Computed values

Compound & Space group & Functional & Remark & Surface energy per unit area [J m⁻²] \\
\hline
Cs3SbSe3 (211) & P2_13 & r2SCAN+rVV10 & perhaps lowered by a distortion & 0.30 \\